fresnoite-type Ba2TiGe2O8 (P4bm): calculated and measured properties

Density. Calculations give 4.8 g/cm³ with r2SCAN and 4.88 g/cm³ with r²SCAN+rVV10. Experiment gives 4.89 g/cm³ (fresnoite type, powder, X-ray).